{"formula": "55.9° [110] (-1 1 11)/(-7 7 5) ATGB in NiAl (CsCl structure)", "xc": "r²SCAN", "excess volume per unit area [angstrom]": 0.31, "closest Al-Al approach [angstrom]": 2.69, "shortest Al–Ni interatomic distance [angstrom]": 2.26, "closest Ni-Ni approach [angstrom]": 2.37}
{"formula": "the a fault with a vector of about [0.43 -0.36 0.5], which began as the Al-rich antiphase boundary on (2 1 0) with displacement vector 1/2[1 -1 1] in CsCl-type IrAl", "xc": "r²SCAN", "remark": "it slid to another displacement vector as it relaxed", "excess volume per area (against the perfect crystal with as many atoms) [Å]": 0.04, "closest Al-Al approach [angstrom]": 2.60, "shortest Al–Ir interatomic distance [angstrom]": 2.42, "closest Ir-Ir approach [angstrom]": 2.95}